Calculated properties

Within optB88-vdW, the point defect Lu_Y (next to 2 Ir and 4 Te) in Y4IrTe3 (No. 65) (1 in 16) (remark: doubtful: it includes the strain energy of another functional's geometry) is found to have a ΔE_sub of 0.32 eV.
Within GGA-PBEsol, the (11-20) ordered In0.25Al0.75N surface (No. 160) (6.4 Å film) is found to have a conduction band minimum below the vacuum level of 4.01 eV.
A neutral H interstitial in LaScCu4 (P6/mmm) (24-atom cell) was studied in GGA-PBEsol, where its DOS within ~0.4 eV of EF equals 0.682 states/eV per atom.
Within PET-OMat-S (machine-learned potential), the point defect Br_S (3-fold site) in Ag2Cr2SiS6 (No. 12) (1 in 18) (remark: not the ground state) is found to have a ΔE_sub of -0.16 eV.
Within PET-OMAD-S (machine-learned potential), Sc4Ti4SiGe3 (I4mm) is found to have a formation enthalpy of -0.77 eV/atom.
The (100) surface of Ga2AlN2P (Imm2) (5.1 Å film) was studied in HISS (remark: doubtful: it includes the strain energy of another functional's geometry), where its E_surf equals 1.28 J/m².
Within rev-vdW-DF2, ordered Sn0.5Ge0.5Se (No. 14) is found to have a volume per atom of 25.4 A^3/atom.
Within GGA-PBEsol, V2FeS4 (No. 6) is found to have a DOS within ~0.4 eV of EF of 0.583 states/eV per atom and a mixing energy relative to V3S4 and Fe3S4 in the P63/m structure of -11.95 meV per atom.
Within r2SCAN+SOC, the (010) La4BBrCl4 surface (No. 12) (8.2 Å film) is found to have an electron work function of 2.17 eV.
Within r²SCAN, the point defect Au_Ni in Cu3Au-type PtNi3 (1 in 24) is found to have a ΔE_sub of 0.69 eV.
Within LDA, the point defect Cl_S in LaCu2Bi2S2O4 (No. 12) (1 in 8) (remark: doubtful: it includes the strain energy of another functional's geometry) is found to have a ΔE_sub of -1.00 eV.
Within HSE03, the (100) tetragonal Heusler FeRh2Sn surface (8.2 Å film) is found to have a DOS within ~0.2 eV of EF of 0.453 states/eV per atom and a max. atomic spin moment ms of 3.665 μ_B.
Within HSE12, the (100) Ag3PSe4 surface (No. 31) (3.9 Å film) is found to have a calculated minimum direct energy gap of 2.492 eV.
Br substituting for S (site 2 of 3) in MgHf4S8 (C2/m) (1 in 16) was studied in r2SCAN+SOC, where its DOS within ~0.4 eV of EF equals 0.352 states/eV per atom.
Within r²SCAN, the neutral point defect V_Fe in Fe2IrCo5 (No. 139) (32-atom cell) is found to have an average outward movement of the atoms coordinating the defect site of -0.028 Å and a maximum host-atom displacement Δr_max of 0.092 Å.
ordered BaAs2.5P0.5 (No. 8) was studied in B3PW91, where its volume per atom equals 27.8 A^3/atom.
the (100) CaCo2B2N surface (No. 139) (3.4 Å film) was studied in r2SCAN+rVV10, where its net magnetization equals 0.42 μ_B/atom.
Within LDA, Y2CoAl4Ge2 (No. 139) is found to have a DOS within ~0.2 eV of EF of 0.249 states/eV per atom.
N substituting for O (site 1 of 4) in MgZn3O4 (Pmc21) (6.25% N) was studied in BLYP, where its M_tot per cell equals 1 μ_B and its max. atomic spin moment ms equals 0.624 μ_B.
The point defect W_Ti in TiFe4In (No. 216) (1 in 4) was studied in GGA-PBEsol (remark: doubtful), where its DOS within ~0.4 eV of EF equals 0.826 states/eV per atom, its spin polarisation of the electronic states near the Fermi level equals -2.38 %, its M_tot per cell equals 25 μ_B and its max. atomic spin moment ms equals 1.807 μ_B.
the (110) Sr3Al2Ge4 surface (No. 12) (7.9 Å film) was studied in HSE12, where its calculated minimum direct energy gap equals 0.471 eV.
Ta2CN (No. 36) was studied in HSE03, where its DOS within ~0.2 eV of EF equals 0.455 states/eV per atom.
The point defect Pb_Na (site 1 of 2) in KNa2LaCl6 (No. 146) (1 in 6) was studied in r2SCAN+D3(BJ) (remark: doubtful: it includes the strain energy of another functional's geometry), where its ΔE_sub equals 3.64 eV.
The point defect Ga_Ge (site 4 of 9) in SnGe9Si2 (No. 8) (1 in 27) was studied in AM05 (remark: doubtful: it includes the strain energy of another functional's geometry), where its ΔE_sub equals 0.14 eV.
Within LDA, IrCoCu2Al6 (P3m1) is found to have a DOS within ~0.4 eV of EF of 0.291 states/eV per atom.
A neutral Cu interstitial in AsNbO4 (P-1) (36-atom cell) was studied in r2SCAN+D3(BJ) (remark: doubtful), where its M_tot per cell equals 1 μ_B.
Within HSE, MgPtO3 (No. 161) is found to have a calculated minimum direct energy gap of 2.804 eV.
Within r2SCAN+rVV10, Cu substituting for Sb in rhombohedral Sb2Te3 (R-3m) (7.14% Cu) is found to have a cell length a of 4.242 Å, a lattice parameter c of 31.29 Å, a mean distance between the dopant and its 6 nearest neighbours of 3.214 Å and an atomic volume change ΔΩ/Ω0 of -0.938 %.
InHf2Zr3N4 (C2/m) was studied in PET-MAD-S 1.6 (machine-learned potential), where its formation enthalpy equals -1.06 eV/atom.
the (100) SrMgAg surface (No. 129) (6.8 Å film) was studied in r2SCAN+SOC (remark: doubtful: it includes the strain energy of another functional's geometry), where its E_surf equals 0.66 J/m².
Within GGA-PBEsol, MgIrZn2 (No. 119) is found to have a formation enthalpy of -0.24 eV/atom.
Within optB88-vdW, the point defect Ge_As (site 1 of 2) in Al7P5As2 (No. 160) (1 in 8) (remark: doubtful: it includes the strain energy of another functional's geometry) is found to have a ΔE_sub of 1.73 eV.